{"formula": "CaHf(PO4)2", "sg": "No. 62", "xc": "DFT (r2SCAN)", "magnitude of the Hf quadrupole coupling constant [MHz]": 1216, "highest-frequency Hf NQR line [MHz]": 248}